{"formula": "SrNiO2", "sg": "No. 63", "xc": "HSE06", "remark": "doubtful: it includes the strain energy of another functional's geometry", "heat of formation [eV per atom]": -1.90}
{"formula": "InGa4Al2As7", "sg": "No. 160", "xc": "optPBE-vdW", "remark": "doubtful: it includes the strain energy of another functional's geometry", "heat of formation [eV per atom]": -0.36}
{"formula": "Pd2CoNi4", "sg": "Imm2", "xc": "MACE-MPA-0 (machine-learned potential)", "heat of formation [eV per atom]": 0.04}
{"formula": "Ba3Sr3Pb2SbGe3", "sg": "No. 5", "xc": "r²SCAN+SOC", "heat of formation [eV per atom]": -0.75}